First-principles data

Compound & Symmetry & System & Theory & Result \\
\hline
ScAg4 & I4/m & - & DFT-PBE & modulus of rigidity (G) 36.6 GPa; Young's modulus 97 GPa \\
NdFe4P12 & Im-3 & - & DFT-r2SCAN & density ρ 5.20 g/cc; signed distance to the hull of all other phases (positive above) 15 meV/atom; D(EF) 0.37 per eV per atom \\
dolomite-type BaTi(BO3)2 & R-3 & - & DFT-HSE06 & calculated smallest direct gap 4.24 eV \\
ZrTi2AuN & P4/mmm & - & DFT-r2SCAN & E_f -1.12 eV/atom \\
orthorhombic Ni2ZnB & Cmcm & nonmagnetic calculation & DFT-r2SCAN & volume per atom 9.9 A^3/atom \\
monoclinic SrTaO2N & Cc & - & DFT-HSE06 & E_f -2.49 eV/atom \\
monoclinic NaV2F6 & C2/m & - & DFT-r2SCAN & E_f -3.18 eV/atom \\
tetragonal BaThZn4Si4 & P4/mmm & - & r2SCAN+rVV10 & density ρ 6.21 g/cc; signed distance to the hull of all other phases (positive above) 32 meV/atom; cohesive energy Ec 3.83 eV/atom; D(EF) 0.21 per eV per atom \\
tetragonal PtPb2 & I4/mcm & - & r2SCAN+rVV10 & modulus of rigidity (G) 18 GPa; Young's modulus 49 GPa \\
rhombohedral InCrSe3 & R3m & - & r2SCAN+rVV10 & E_f -0.71 eV/atom \\
orthorhombic Ti2MoSi6 & C222 & - & DFT-r2SCAN & volume per atom 13.7 A^3/atom \\
PbBi2O4 & P-1 & - & r2SCAN+rVV10 & calculated smallest direct gap 2.41 eV \\